At the DFT (r2SCAN) level, BaH4I2O10·2H2O (space group C2/c) shows a hole effective mass at 3° from the a axis of 13 mₑ and a hole effective mass along b of 26 mₑ.

At the DFT (r2SCAN) level, TmRuB2 (space group Pnma) shows a density of states at the Fermi level of 0.59 per eV per atom.

According to r²SCAN+rVV10, Na3Cr2TiTe6 (space group C2/m) has a hole effective density of states (Nv) at 300 K of 2.9e+19 cm⁻³, an energy separation to the next valence band of the same spin of 0.40 eV and a separation of the valence-band edges of the two spin channels of 0.29 eV.

At the DFT (r2SCAN) level, Ni3Rh3Ga2 (space group Pmmm) shows a C11 of 373 GPa, a C12 of 93.0 GPa, a C13 of 196 GPa, a C22 of 330 GPa, a C23 of 173 GPa and a C33 of 256 GPa.

At the r²SCAN+rVV10 level, LiAgRuBr6 (space group P-31c) shows a highest nuclear quadrupole resonance frequency of ruthenium of 29.9 MHz, a principal EFG component V_zz at the Br site of 35.3 ×10²¹ V/m², an electric field gradient asymmetry η at the bromine nucleus of 0.31, a magnitude of e²qQ/h at the Br site of 263 MHz and a highest nuclear quadrupole resonance frequency of bromine of 134 MHz.

At the DFT (r2SCAN) level, InGa2Al2 (space group P4/mbm) shows an avg. Bader vol. (In) of 23.2 Å³, an avg. Bader vol. (Ga) of 21.0 Å³ and an avg. Bader vol. (Al) of 14.8 Å³.

According to DFT (r2SCAN), Eu2Pb (space group Pnma) has a C44 of 16.6 GPa, a C55 of 21.3 GPa and a C66 of 25.3 GPa.

According to r²SCAN+rVV10, K3Pd3As2 (space group R-3m) has an absorption cross section per particle volume (C_abs/V) for a small sphere immersed in water, 400 to 700 nm of 18 μm²/μm³ and an absorption cross section per particle volume (C_abs/V) for a small sphere immersed in water, 700 to 1350 nm of 13 μm²/μm³.